Formula & Symmetry & Theory & Magnetization M [μ_B/atom] \\
\hline
MnPtBe$_2$ & P4/mmm, No. 123 & r2SCAN & 0.0 \\
SrCu2GeSe4 & Ama2 & r2SCAN+rVV10 & 0.0 \\